Relaxed structures from a DFT study of these cases:
- an O vacancy with added 2 F near the interface of amorphous Al2O3 on amorphous SiO2
- an O vacancy near the interface of amorphous Al2O3 on amorphous SiO2

They can include metastable forms and reference structures, such as a clean host or a free molecule. Learned potentials proposed many of the starting structures, and made any amorphous part.

A periodic cell (Al52F2O147Si35, charge +1, net moment 1 μB), relaxed in HSE06:
236
Lattice="11 0 0 0 11 0 0 0 24.3453" pbc="T T T"
Al 5.356 0.964 0.134
Al 2.419 8.334 0.062
Al 2.534 2.902 0.172
O 2.905 6.295 0.209
Si 7.148 7.359 0.239
O 4.219 8.648 0.346
O 1.1 1.929 0.406
Si 8.926 5.099 0.422
O 4.099 2.146 0.538
Al 6.035 4.767 0.585
Al 0.938 0.182 0.748
O 2.408 10.207 0.657
Al 10.56 2.768 0.861
O 9.461 1.515 1.161
O 7.681 4.3 1.165
O 6.106 6.488 1.188
Al 9.867 7.705 1.213
O 8.116 8.257 1.227
O 5.125 0.167 1.743
O 9.576 5.981 1.659
O 1.917 7.926 1.723
Al 3.886 9.915 1.651
O 2.667 3.692 1.815
Al 2.42 6.242 1.948
O 5.466 4.071 2.086
Al 4.196 2.919 2.209
O 10.959 3.5 2.426
Al 8.498 1.222 2.513
O 10.557 8.508 2.549
O 0.661 10.852 2.499
O 7.485 10.803 2.738
Al 7.413 9.065 2.773
Al 1.303 9.172 2.844
Al 5.468 6.745 2.913
O 5.796 8.446 2.871
Al 7.131 4.062 2.997
Al 10.35 5.093 3.007
O 1.229 5.491 3.017
O 7.096 2.227 3.114
Al 5.92 0.825 3.245
O 3.733 6.374 3.188
O 3.105 9.818 3.228
Al 1.552 3.654 3.256
O 4.431 1.981 3.675
O 8.755 4.295 3.74
Al 0.322 0.859 3.895
O 9.593 1.306 3.913
O 1.668 1.978 3.977
O 6.376 5.569 3.955
O 8.408 8.369 4.021
O 10.122 6.258 4.292
Al 10.216 7.992 4.271
O 2.829 4.032 4.511
O 0.978 8.561 4.484
O 5.545 10.805 4.654
Al 3.055 5.744 4.773
Al 3.889 10.199 4.756
Al 3.18 2.303 5.048
Al 9.34 2.374 5.289
O 10.803 3.328 5.338
Al 9.119 5.192 5.322
O 0.227 10.863 5.412
O 3.018 0.496 5.663
Al 7.913 8.224 5.726
O 3.576 8.716 5.688
Al 6.2 5.938 5.766
O 6.133 7.795 5.8
O 4.359 5.868 5.939
Al 1.879 8.288 5.923
O 1.87 6.537 5.96
O 8.02 6.381 6.085
O 9.821 8.364 6.116
O 7.952 10.035 6.053
O 8.447 3.654 6.182
Al 6.481 10.998 6.178
Al 9.669 10.396 6.349
Al 1.559 0.077 6.542
O 9.484 1.219 6.636
O 6.579 1.626 6.608
O 10.334 5.496 6.699
O 3.44 2.984 6.882
O 6.001 4.495 6.906
Al 4.822 8.3 6.94
Al 10.7 3.825 6.989
Al 7.072 3.146 7.153
O 5.538 9.944 7.163
O 1.578 9.451 7.312
Al 4.251 4.647 7.374
Al 9.647 6.898 7.541
Al 1.455 5.869 7.561
O 1.117 1.326 7.688
O 1.263 4.135 7.661
O 5.953 7.17 8.003
Al 2.174 2.725 8.159
O 9.876 10.432 8.159
Al 10.35 1.216 8.273
O 3.094 5.85 8.281
O 8.438 8.07 8.293
O 10.017 2.999 8.433
O 0.297 6.99 8.409
O 3.907 8.839 8.482
O 8.764 5.681 8.754
Al 5.381 9.888 8.896
O 7.334 3.36 8.95
Al 2.31 9.308 8.966
Al 8.561 9.657 9
Al 7.424 6.762 9.136
O 4.41 4.093 9.197
O 7.062 10.483 9.259
Al 8.954 4.042 9.362
O 4.816 0.344 9.716
O 1.855 2.662 9.914
Al 5.984 3.982 9.923
Al 3.294 5.291 10.036
O 2.274 10.741 9.986
O 10.704 0.85 10.139
O 6.3 5.718 10.221
Al 0.552 6.862 10.16
O 1.883 8.071 10.225
F 5.601 8.625 10.242
O 1.465 5.357 10.273
Al 6.457 0.79 10.481
Al 1.475 1.156 10.783
O 8.163 1.17 10.833
O 7.704 7.589 10.754
O 9.2 9.734 10.772
O 9.635 4.179 10.952
O 4.001 6.699 11.05
Si 9.489 0.366 11.143
O 5.924 2.61 11.106
Al 3.877 10.757 11.127
O 10.291 7.418 11.165
Al 5.847 7.17 11.275
Al 1.326 3.878 11.35
Si 2.892 7.839 11.551
Si 8.977 8.2 11.552
O 3.131 4.13 11.7
O 5.655 0.004 11.91
O 3.601 9.201 11.862
O 2.91 0.889 12.077
O 0.741 2.256 12.131
O 7.468 4.139 12.416
Si 9.078 4.31 12.456
O 9.99 0.506 12.659
Si 6.332 3.048 12.666
O 0.72 4.813 12.729
O 1.917 7.215 12.65
O 6.053 7.67 12.908
F 9.222 5.727 13.111
O 8.562 8.479 13.067
Si 10.606 1.899 13.283
O 5.14 3.887 13.347
Si 3.532 4.007 13.291
O 9.566 3.103 13.377
Si 5.963 0.284 13.483
O 6.741 1.724 13.497
Si 1.49 5.928 13.579
Si 3.095 1.067 13.706
Si 7.096 8.457 13.839
O 2.945 2.651 13.97
O 2.913 5.27 14.084
O 6.759 10.047 14.087
O 4.532 0.517 14.176
O 2.02 0.159 14.47
O 0.559 6.498 14.739
O 10.988 1.615 14.803
O 7.194 7.794 15.292
Si 0.952 0.6 15.61
Si 10.924 6.545 16.211
O 0.18 10.349 16.208
O 9.757 5.442 16.439
O 10.271 7.995 16.505
O 1.717 1.373 16.766
Si 6.893 7.86 16.883
O 1.128 6.285 17.235
O 5.396 7.33 17.187
Si 10.653 9.322 17.339
O 7.103 9.428 17.343
O 8.151 1.181 17.638
O 7.767 6.713 17.607
O 1.702 3.768 17.656
Si 8.819 5.507 17.772
O 3.215 8.341 17.923
O 8.174 4.005 17.953
Si 1.831 2.24 18.103
Si 7.96 10.594 18.133
Si 1.862 5.263 18.224
O 3.419 5.708 18.213
O 9.438 9.976 18.151
Si 4.229 7.121 18.26
O 0.718 8.945 18.47
Si 7.997 2.522 18.611
O 3.273 1.979 18.787
O 9.746 6.034 18.992
Si 2.215 8.982 19.01
O 0.722 1.746 19.195
O 6.513 2.295 19.249
O 2.603 10.507 19.255
O 7.258 10.775 19.588
O 1.132 5.269 19.678
O 4.741 7.229 19.812
Si 3.308 0.794 19.891
O 9.041 2.449 19.866
O 4.807 0.433 20.224
Si 6.313 0.965 20.173
Si 10.689 5.737 20.276
O 2.379 8.097 20.355
Si 0.782 1.393 20.793
Si 3.71 7.486 21.046
O 9.772 4.698 21.096
O 10.978 0.079 21.246
O 2.371 1.249 21.154
Si 9.573 3.135 21.247
O 0.001 6.853 21.363
O 0.05 2.571 21.608
O 6.615 1.332 21.686
O 3.42 6.168 21.924
O 4.354 8.591 22.03
O 9.932 8.968 22.163
O 8.537 2.854 22.451
Si 10.133 10.516 22.526
Si 0.024 7.854 22.615
O 8.709 0.246 22.719
Si 7.72 1.508 22.832
O 1.533 8.32 22.952
O 2.523 4.04 23.265
Si 3.465 5.333 23.303
Si 5.08 9.104 23.342
O 5.145 10.674 23.385
O 6.489 8.312 23.507
O 4.991 4.873 23.611
O 8.017 6.16 23.888
O 10.895 10.549 23.928
O 10.494 7.298 24.04
O 6.889 1.694 24.205
O 10.044 4.128 24.241

A periodic cell (Al52F2O147Si35), relaxed in HSE06:
236
Lattice="11 0 0 0 11 0 0 0 24.3453" pbc="T T T"
Al 2.499 8.408 0.11
Al 5.382 0.961 0.175
Al 2.605 2.953 0.212
Si 7.215 7.399 0.183
O 2.989 6.282 0.296
O 4.309 8.619 0.296
O 1.178 1.968 0.442
Si 8.951 5.132 0.443
O 4.157 2.177 0.575
Al 6.039 4.929 0.706
O 2.552 10.188 0.749
Al 1.114 0.205 0.775
Al 10.623 2.805 0.876
O 9.483 1.588 1.147
O 8.184 8.373 1.124
O 7.697 4.367 1.192
O 6.231 6.612 1.195
Al 9.91 7.754 1.196
O 9.628 6.033 1.662
O 5.172 0.188 1.781
O 2.012 7.951 1.766
Al 4.158 9.723 1.799
O 2.734 3.733 1.856
Al 2.554 6.298 2.038
Al 4.257 2.948 2.245
O 5.492 4.127 2.154
O 0.033 3.565 2.432
Al 8.504 1.299 2.486
O 10.61 8.569 2.521
O 0.739 10.906 2.51
Al 7.416 9.148 2.62
O 5.701 8.65 2.701
O 7.516 10.87 2.737
Al 1.387 9.225 2.848
Al 10.403 5.145 3.009
Al 7.125 4.135 3.059
O 1.323 5.545 3.092
O 7.114 2.277 3.167
Al 5.937 0.864 3.283
Al 1.616 3.702 3.281
O 3.162 9.817 3.277
O 3.801 6.515 3.368
Al 5.531 7.059 3.547
O 4.454 2.014 3.72
O 8.805 4.318 3.722
Al 0.344 0.911 3.893
O 9.617 1.346 3.869
O 8.354 8.338 3.853
O 1.696 2.025 4.003
O 6.422 5.547 4.112
Al 10.226 8.043 4.215
O 10.118 6.307 4.287
O 0.991 8.594 4.471
O 2.874 4.071 4.567
O 5.522 10.827 4.673
Al 3.031 5.786 4.84
Al 3.875 10.213 4.819
Al 3.188 2.326 5.083
Al 9.306 2.395 5.244
Al 9.058 5.239 5.28
O 6.013 7.753 5.287
O 10.792 3.286 5.367
O 0.21 10.901 5.396
Al 7.84 8.245 5.54
O 3.003 0.511 5.712
O 3.544 8.707 5.702
Al 1.847 8.302 5.926
O 7.907 10.027 5.932
Al 6.204 5.978 6.017
O 1.81 6.552 5.993
O 9.771 8.447 5.997
O 8.355 3.656 6.128
O 4.311 5.976 6.062
O 8.029 6.481 6.109
Al 6.442 10.942 6.195
Al 9.624 10.383 6.282
Al 1.517 0.086 6.548
O 9.396 1.213 6.585
O 6.49 1.541 6.729
O 10.259 5.483 6.67
O 3.369 2.994 6.912
O 5.907 4.401 6.906
Al 4.828 8.088 6.852
Al 10.627 3.821 6.986
Al 7.017 3.089 7.141
O 5.602 9.729 7.103
O 1.521 9.455 7.308
Al 4.19 4.652 7.423
Al 9.526 6.858 7.521
Al 1.379 5.866 7.572
O 1.044 1.327 7.69
O 1.171 4.138 7.689
O 5.992 6.977 7.749
O 9.804 10.433 8.108
Al 10.266 1.206 8.224
Al 2.092 2.729 8.159
O 3 5.819 8.319
O 8.409 8.054 8.301
O 9.925 2.981 8.412
O 0.197 6.962 8.404
O 3.862 8.771 8.427
O 8.647 5.646 8.708
Al 5.332 9.786 8.828
O 7.272 3.313 8.945
Al 2.284 9.265 8.935
Al 7.267 6.736 9.02
Al 8.518 9.634 8.965
O 4.332 4.063 9.216
O 7.004 10.432 9.222
Al 8.869 4.031 9.348
O 4.762 0.257 9.65
O 1.783 2.643 9.914
Al 5.919 3.94 9.906
O 2.216 10.705 9.957
O 10.636 0.821 10.116
Al 3.222 5.258 10.053
Al 0.483 6.841 10.145
O 6.24 5.654 10.222
O 1.83 8.037 10.207
F 5.564 8.516 10.157
O 1.389 5.336 10.3
Al 6.396 0.729 10.419
Al 1.405 1.121 10.748
O 7.64 7.524 10.717
O 9.145 9.695 10.739
O 8.093 1.12 10.811
O 9.575 4.158 10.936
Si 9.425 0.325 11.116
O 5.852 2.555 11.079
O 3.947 6.655 11.053
Al 3.815 10.718 11.072
O 10.237 7.381 11.17
Al 5.815 7.101 11.252
Al 1.254 3.848 11.353
Si 2.843 7.803 11.53
Si 8.902 8.152 11.505
O 3.063 4.094 11.697
O 3.559 9.166 11.824
O 5.593 10.96 11.862
O 2.856 0.854 12.039
O 0.68 2.214 12.122
O 7.405 4.085 12.395
Si 9.011 4.269 12.438
O 9.923 0.464 12.636
Si 6.269 2.991 12.631
O 1.877 7.188 12.647
O 0.671 4.774 12.754
O 6 7.614 12.892
O 8.5 8.444 13.025
F 9.154 5.675 13.117
Si 10.541 1.853 13.264
O 5.085 3.83 13.329
Si 3.478 3.967 13.279
Si 5.901 0.234 13.434
O 9.503 3.058 13.356
O 6.684 1.67 13.465
Si 1.454 5.9 13.573
Si 3.04 1.029 13.666
Si 7.046 8.413 13.809
O 2.887 2.609 13.952
O 4.474 0.472 14.134
O 2.877 5.235 14.079
O 6.69 9.999 14.05
O 1.965 0.132 14.443
O 0.546 6.487 14.746
O 10.922 1.572 14.787
O 7.177 7.775 15.274
Si 0.919 0.592 15.595
Si 10.944 6.539 16.23
O 0.18 10.341 16.232
O 9.789 5.429 16.479
O 10.29 7.987 16.535
O 1.695 1.394 16.725
Si 6.914 7.86 16.871
O 1.164 6.29 17.238
O 5.421 7.334 17.201
O 7.144 9.431 17.316
Si 10.674 9.313 17.368
O 1.752 3.774 17.648
O 7.794 6.719 17.601
O 8.194 1.185 17.663
Si 8.847 5.519 17.807
O 3.25 8.351 17.94
O 8.206 4.016 17.995
Si 1.86 2.238 18.074
Si 7.986 10.591 18.138
Si 1.889 5.265 18.233
O 3.445 5.714 18.226
O 9.46 9.963 18.185
Si 4.258 7.125 18.28
O 0.754 8.949 18.488
Si 8.043 2.525 18.645
O 3.311 1.94 18.723
O 9.767 6.073 19.023
Si 2.25 8.978 19.036
O 0.761 1.764 19.181
O 6.565 2.295 19.288
O 2.64 10.498 19.304
O 7.265 10.754 19.579
O 1.141 5.258 19.676
O 4.777 7.218 19.824
Si 3.349 0.809 19.886
O 9.094 2.453 19.89
O 4.844 0.472 20.25
Si 6.363 0.958 20.205
Si 10.715 5.752 20.305
O 2.414 8.069 20.361
Si 0.834 1.447 20.788
O 2.426 1.32 21.131
O 9.773 4.72 21.107
Si 3.762 7.503 21.073
O 0.041 0.135 21.251
Si 9.61 3.152 21.275
O 0.074 6.848 21.398
O 0.113 2.633 21.598
O 6.718 1.28 21.709
O 3.501 6.212 21.991
O 4.42 8.665 21.97
O 10.078 9.002 22.175
O 8.595 2.833 22.48
Si 0.147 7.873 22.639
Si 10.253 10.548 22.559
O 8.813 0.237 22.783
Si 7.794 1.479 22.886
O 1.664 8.327 22.963
O 2.593 4.072 23.287
Si 5.147 9.126 23.308
Si 3.542 5.363 23.371
O 6.566 8.339 23.418
O 5.196 10.696 23.39
O 5.061 4.895 23.67
O 8.146 6.224 23.859
O 0.066 10.608 23.929
O 10.627 7.349 24.067
O 6.945 1.643 24.242
O 10.075 4.16 24.266

A periodic cell (Al52F2O147Si35, charge +2), relaxed in HSE06:
236
Lattice="11 0 0 0 11 0 0 0 24.3453" pbc="T T T"
Al 2.366 8.294 0.035
Al 5.335 0.981 0.097
Al 2.486 2.883 0.142
O 2.868 6.292 0.188
Si 7.093 7.355 0.237
O 4.154 8.682 0.341
O 1.043 1.922 0.389
Si 8.881 5.097 0.407
O 4.056 2.135 0.518
Al 5.999 4.764 0.575
O 2.28 10.207 0.624
Al 0.806 0.183 0.732
Al 10.513 2.766 0.847
O 9.461 1.48 1.188
O 7.644 4.298 1.167
O 6.048 6.489 1.188
Al 9.828 7.694 1.16
O 8.072 8.24 1.23
O 9.537 5.979 1.643
Al 3.771 10.003 1.557
O 5.09 0.163 1.711
O 1.879 7.903 1.706
O 2.622 3.687 1.789
Al 2.385 6.221 1.929
O 5.428 4.066 2.079
Al 4.154 2.914 2.18
O 10.905 3.5 2.416
Al 8.473 1.204 2.527
O 10.524 8.484 2.499
O 0.574 10.836 2.494
O 7.449 10.786 2.734
Al 7.403 9.044 2.778
Al 1.256 9.172 2.785
Al 5.437 6.689 2.92
Al 7.104 4.043 2.989
Al 10.309 5.095 2.99
O 1.198 5.481 3.024
O 5.842 8.359 3.031
O 7.064 2.213 3.094
Al 5.893 0.818 3.207
Al 1.502 3.624 3.222
O 3.694 6.344 3.176
O 3.053 9.85 3.159
O 4.386 1.962 3.647
O 8.728 4.296 3.744
Al 0.273 0.841 3.895
O 1.633 1.937 3.92
O 9.54 1.284 3.954
O 6.343 5.522 3.974
O 8.438 8.425 4.045
Al 10.207 7.985 4.216
O 10.077 6.264 4.276
O 0.929 8.569 4.447
O 2.742 3.993 4.5
O 5.518 10.81 4.638
Al 2.995 5.698 4.737
Al 3.834 10.267 4.66
Al 3.127 2.294 5.013
Al 9.345 2.34 5.348
Al 9.051 5.219 5.308
O 10.84 3.228 5.395
O 0.197 10.847 5.436
O 2.983 0.514 5.637
O 3.489 8.796 5.622
Al 7.956 8.207 5.726
Al 6.132 5.86 5.787
O 6.06 7.857 5.818
O 4.325 5.693 5.863
Al 1.801 8.307 5.898
O 7.923 6.394 6.042
O 1.884 6.563 5.98
Al 6.483 0.024 6.141
O 7.928 9.991 6.119
O 8.47 3.661 6.198
O 9.814 8.321 6.178
Al 9.652 10.383 6.395
Al 1.546 0.083 6.539
O 6.617 1.647 6.568
O 9.448 1.179 6.699
O 10.278 5.513 6.66
O 3.419 2.965 6.902
Al 4.614 8.55 6.93
Al 10.707 3.866 6.986
O 6.021 4.484 6.991
Al 7.113 3.143 7.175
O 5.884 7.321 7.224
O 5.5 10.051 7.171
O 1.585 9.457 7.325
Al 4.255 4.585 7.373
Al 1.564 5.896 7.605
Al 9.745 6.924 7.564
O 1.127 1.306 7.711
O 1.27 4.182 7.67
Al 2.143 2.732 8.165
O 9.906 10.385 8.203
Al 10.375 1.188 8.3
O 3.187 5.849 8.3
O 10.088 2.97 8.432
O 0.373 7.005 8.417
O 8.473 7.998 8.445
O 3.91 8.924 8.529
O 8.995 5.622 8.863
Al 5.444 9.93 8.913
O 7.42 3.354 8.968
Al 2.299 9.361 9.002
Al 8.6 9.639 9.081
O 4.469 4.081 9.228
O 7.113 10.499 9.289
Al 9.061 3.952 9.424
Al 7.784 6.676 9.457
O 4.873 0.369 9.74
O 1.858 2.687 9.928
Al 6.057 3.994 9.906
F 5.828 8.413 9.958
O 2.299 10.781 10.021
Al 3.348 5.258 10.066
O 10.737 0.851 10.172
O 6.418 5.75 10.166
Al 0.617 6.88 10.185
O 1.949 8.081 10.231
O 1.519 5.376 10.271
Al 6.506 0.829 10.516
Al 1.503 1.19 10.826
O 8.213 1.204 10.845
O 9.226 9.754 10.856
O 9.74 4.122 11.011
O 4.09 6.682 11.045
O 7.853 7.53 10.978
O 5.985 2.643 11.112
Al 3.921 10.803 11.141
Si 9.528 0.396 11.192
O 10.414 7.492 11.232
Al 5.907 7.186 11.283
Al 1.336 3.908 11.37
Si 2.986 7.839 11.533
O 3.153 4.141 11.712
Si 9.109 8.246 11.71
O 3.775 9.18 11.742
O 5.708 0.039 11.936
O 2.944 0.899 12.109
O 0.776 2.286 12.173
O 7.537 4.165 12.407
Si 9.149 4.322 12.502
O 10.018 0.547 12.705
Si 6.382 3.091 12.674
O 0.758 4.88 12.729
O 2.027 7.256 12.664
O 6.106 7.776 12.886
F 9.273 5.767 13.097
O 8.66 8.536 13.205
Si 10.651 1.929 13.342
O 5.188 3.948 13.324
Si 3.574 4.032 13.303
Si 6.011 0.327 13.514
O 6.777 1.774 13.516
O 9.62 3.141 13.46
Si 1.544 5.976 13.593
Si 3.136 1.087 13.742
Si 7.138 8.511 13.883
O 3.007 2.674 13.988
O 2.954 5.293 14.095
O 6.823 10.104 14.119
O 4.575 0.535 14.199
O 2.057 0.17 14.483
O 0.595 6.553 14.732
O 0.044 1.634 14.85
O 7.165 7.804 15.307
Si 0.994 0.589 15.642
Si 10.924 6.553 16.199
O 0.199 10.338 16.204
O 9.749 5.449 16.387
O 10.263 7.997 16.497
O 1.775 1.336 16.798
Si 6.88 7.851 16.904
O 1.119 6.264 17.223
O 5.386 7.312 17.193
Si 10.647 9.32 17.335
O 7.088 9.415 17.369
O 8.131 1.169 17.618
O 1.683 3.745 17.647
O 7.764 6.697 17.596
Si 8.815 5.485 17.73
O 8.166 3.985 17.898
O 3.195 8.316 17.913
Si 1.832 2.228 18.126
O 9.431 9.981 18.137
Si 7.95 10.591 18.138
Si 1.854 5.241 18.212
O 3.412 5.684 18.198
Si 4.211 7.1 18.256
O 0.703 8.935 18.469
Si 7.977 2.515 18.582
O 3.262 1.996 18.84
O 9.751 5.984 18.951
Si 2.203 8.974 18.997
O 0.708 1.719 19.195
O 6.49 2.293 19.218
O 2.598 10.5 19.223
O 7.261 10.79 19.598
O 1.135 5.252 19.671
O 9.019 2.453 19.842
O 4.719 7.212 19.809
Si 3.292 0.773 19.902
O 4.796 0.404 20.213
Si 6.289 0.972 20.156
Si 10.682 5.716 20.246
O 2.359 8.098 20.348
Si 0.757 1.355 20.791
Si 3.683 7.474 21.033
O 9.777 4.686 21.089
O 10.936 0.048 21.238
O 2.341 1.191 21.169
Si 9.56 3.123 21.225
O 10.972 6.86 21.308
O 0.026 2.539 21.602
O 6.555 1.377 21.67
O 3.385 6.157 21.911
O 4.315 8.576 22.03
O 9.859 8.941 22.138
O 8.521 2.85 22.431
Si 10.058 10.491 22.495
Si 10.967 7.837 22.574
O 8.637 0.234 22.668
Si 7.681 1.518 22.798
O 1.467 8.31 22.939
O 2.48 4.032 23.248
Si 3.428 5.319 23.283
Si 5.03 9.115 23.332
O 5.084 10.686 23.367
O 6.439 8.329 23.525
O 4.949 4.859 23.607
O 7.948 6.149 23.885
O 10.778 10.516 23.922
O 10.429 7.25 23.989
O 6.872 1.701 24.189
O 9.993 4.119 24.231

A periodic cell (Al52O148Si35), relaxed in r2SCAN:
235
Lattice="11 0 0 0 11 0 0 0 24.3453" pbc="T T T"
Si 7.26 7.407 0.14
Al 2.524 8.386 0.105
Al 5.382 0.947 0.157
Al 2.614 2.944 0.199
O 2.991 6.28 0.276
O 4.339 8.604 0.282
O 1.199 1.949 0.45
Si 8.991 5.136 0.42
O 4.169 2.176 0.564
Al 6.06 4.928 0.66
Al 1.136 0.184 0.785
O 2.579 10.172 0.754
Al 10.647 2.801 0.869
O 9.502 1.582 1.128
O 7.722 4.361 1.139
O 6.266 6.611 1.135
O 8.222 8.377 1.102
Al 9.945 7.75 1.203
O 9.643 6.033 1.663
O 5.18 0.157 1.751
O 2.743 3.748 1.842
O 2.033 7.934 1.768
Al 4.176 9.691 1.801
Al 2.563 6.272 2.027
O 5.512 4.141 2.12
Al 4.273 2.966 2.227
O 0.045 3.557 2.431
Al 8.527 1.284 2.474
O 10.634 8.543 2.549
O 0.758 10.873 2.521
Al 7.445 9.123 2.611
O 5.725 8.622 2.699
O 7.541 10.848 2.717
Al 1.409 9.193 2.869
Al 7.149 4.126 3.024
Al 10.406 5.138 3.014
O 7.125 2.267 3.124
O 1.342 5.537 3.113
Al 5.946 0.858 3.226
Al 1.624 3.678 3.277
O 3.189 9.765 3.297
O 3.81 6.501 3.358
Al 5.533 7.043 3.548
O 4.472 2.01 3.689
O 8.815 4.339 3.683
O 8.368 8.284 3.845
Al 0.355 0.868 3.911
O 9.631 1.324 3.871
O 1.706 1.993 3.998
O 6.426 5.531 4.097
Al 10.251 8.009 4.24
O 10.15 6.274 4.326
O 1.017 8.567 4.5
O 2.884 4.041 4.553
O 5.537 10.804 4.594
Al 3.018 5.76 4.822
Al 3.905 10.165 4.839
Al 3.209 2.295 5.067
Al 9.327 2.332 5.283
Al 9.059 5.191 5.29
O 6.022 7.731 5.315
O 10.803 3.247 5.383
O 0.221 10.865 5.429
Al 7.864 8.2 5.536
O 3.029 0.473 5.711
O 3.567 8.663 5.764
O 7.923 9.987 5.893
O 8.297 3.595 6.042
O 4.325 5.917 6.027
Al 6.209 5.926 5.981
O 1.817 6.516 6.011
Al 1.862 8.266 5.96
O 9.773 8.404 6.025
O 8.014 6.44 6.123
Al 6.487 10.941 6.074
Al 9.623 10.327 6.346
Al 1.542 0.068 6.566
O 9.387 1.157 6.612
O 6.455 1.495 6.718
O 10.211 5.424 6.709
O 3.402 2.952 6.879
O 5.927 4.387 6.925
Al 4.899 8.088 6.878
Al 10.722 3.807 6.998
O 5.553 9.8 6.986
Al 7.012 3.043 7.112
Al 4.201 4.623 7.392
O 1.605 9.434 7.353
Al 1.455 5.876 7.626
Al 9.518 6.814 7.576
O 1.07 1.323 7.693
O 1.263 4.144 7.688
O 5.973 6.982 7.823
Al 2.155 2.705 8.175
O 9.787 10.39 8.157
Al 10.278 1.169 8.264
O 3.093 5.877 8.325
O 9.946 2.963 8.361
O 0.222 6.958 8.382
O 8.423 8.002 8.401
O 4.025 8.861 8.639
Al 5.315 10.078 8.658
O 8.606 5.584 8.757
O 7.254 3.218 8.913
Al 2.353 9.298 8.986
Al 7.245 6.693 9.07
O 4.279 3.976 9.17
Al 8.583 9.556 9.181
Al 8.86 3.941 9.333
O 6.932 10.248 9.339
O 4.788 0.452 9.603
O 1.798 2.684 9.919
Al 5.867 3.776 9.866
O 2.251 10.772 9.94
Al 3.256 5.238 10.042
O 10.669 0.937 10.134
Al 0.483 6.881 10.128
O 1.425 5.383 10.244
O 1.87 8.045 10.212
O 6.21 5.45 10.28
Al 6.441 0.718 10.44
O 8.095 1.254 10.687
Al 1.393 1.182 10.772
O 7.434 7.437 10.805
O 9.185 9.872 10.788
O 9.666 4.052 10.883
O 4.033 6.66 11.035
O 10.138 7.403 11.014
Al 3.839 10.804 11.016
Si 9.406 0.418 11.108
O 5.764 2.479 11.099
Al 1.214 3.918 11.324
Al 5.851 6.717 11.486
Si 2.932 7.835 11.502
O 3.062 4.137 11.686
O 3.713 9.186 11.673
Si 8.783 7.356 11.848
O 5.593 10.938 11.837
O 2.839 0.869 12.031
O 0.714 2.325 12.169
O 7.45 3.902 12.3
Si 9.001 4.36 12.333
O 9.798 0.743 12.649
Si 6.247 2.932 12.621
O 8.827 5.925 12.632
O 0.671 4.958 12.67
O 2.008 7.285 12.687
O 5.951 7.439 13.044
O 8.426 8.378 13.048
Si 10.519 2.055 13.293
O 5.117 3.891 13.284
Si 3.497 3.986 13.264
Si 5.845 0.17 13.431
O 9.625 3.38 13.443
O 6.608 1.62 13.498
Si 1.498 5.984 13.567
Si 3.002 1.032 13.66
Si 7.017 8.348 13.875
O 2.944 2.62 13.953
O 4.404 0.385 14.113
O 2.884 5.244 14.076
O 6.596 9.921 14.063
O 1.871 0.18 14.411
O 0.578 6.546 14.749
O 10.904 1.718 14.815
O 7.217 7.767 15.356
Si 0.851 0.661 15.585
Si 10.958 6.575 16.234
O 0.053 10.433 16.21
O 9.791 5.472 16.476
O 10.302 8.023 16.533
O 1.702 1.368 16.734
Si 6.93 7.856 16.944
O 5.441 7.29 17.22
O 1.163 6.301 17.26
O 7.12 9.435 17.394
Si 10.655 9.365 17.358
O 1.696 3.76 17.636
O 8.212 1.185 17.706
O 7.825 6.737 17.692
Si 8.885 5.531 17.835
O 3.244 8.302 17.904
O 8.258 4.019 18.022
Si 1.84 2.228 18.08
Si 1.888 5.246 18.23
O 3.454 5.665 18.202
O 9.449 9.944 18.241
Si 7.984 10.595 18.198
Si 4.254 7.084 18.272
O 0.784 9.031 18.438
O 3.295 1.976 18.749
Si 8.071 2.534 18.679
O 9.829 6.061 19.045
Si 2.276 8.988 18.994
O 0.745 1.732 19.187
O 2.736 10.493 19.242
O 6.583 2.326 19.314
O 7.28 10.783 19.648
O 1.189 5.233 19.701
O 4.754 7.196 19.82
Si 3.365 0.815 19.886
O 9.106 2.446 19.941
O 4.858 0.524 20.293
Si 6.379 1.002 20.251
Si 10.765 5.733 20.333
O 2.399 8.092 20.337
Si 0.824 1.404 20.796
O 2.414 1.257 21.138
O 9.817 4.71 21.145
Si 3.736 7.508 21.061
O 0.014 0.096 21.249
Si 9.641 3.142 21.322
O 0.125 6.836 21.418
O 0.139 2.598 21.632
O 6.728 1.349 21.753
O 3.462 6.212 21.973
O 4.425 8.656 21.954
O 10.07 8.967 22.217
O 8.64 2.831 22.546
Si 10.243 10.523 22.577
Si 0.188 7.868 22.653
O 8.801 0.214 22.799
Si 7.815 1.483 22.933
O 1.703 8.357 22.942
O 2.588 4.062 23.271
Si 3.535 5.357 23.346
Si 5.165 9.121 23.286
O 6.599 8.352 23.381
O 5.207 10.696 23.353
O 5.061 4.892 23.634
O 8.217 6.245 23.822
O 0.071 10.596 23.942
O 10.72 7.337 24.101
O 6.959 1.629 24.29
O 10.137 4.174 24.261
